DFT results

Calculations on MnMo2TaC2 [Pc, #7] with DFT (r2SCAN) yield a largest atomic moment of 2.78 μB, a magnetisation of 0.41 T, a size of the spin polarisation at Fermi level of 5 % and a lead of parallel spins over the best other order of 21.8 meV per magnetic atom. Calculations on Bi2GeS5 [P-1, #2] with r²SCAN+rVV10 yield a magnetic moment of 0.00 μB per atom.